Calculations on a near-interface Ga dangling bond with three N back-bonds at SiO2 on both polar faces of GaN (0.7 Å into the GaN from interface 1, the Ga face, (0001), of GaN against SiO2, total charge 0, reaction: Ga-H + HF → Ga-F + H2) with r²SCAN (remark: one path at one site in one model; the H2 is bound to the site; an end point may not be fully relaxed; more than one step, with one saddle converged; not checked against measurements) yield an E_TS − [E(neutral passivated site) + E(HF, gas)] of 0.07 eV.